* ordered ReO3-type FeZrF6: HSE06 largest atomic spin magnetic moment 3.750 Bohr magnetons
* Cr2Ga2SeS5 in Cm, magnetic ordering: ferromagnetic: rev-vdW-DF2 largest atomic spin magnetic moment 2.875 Bohr magnetons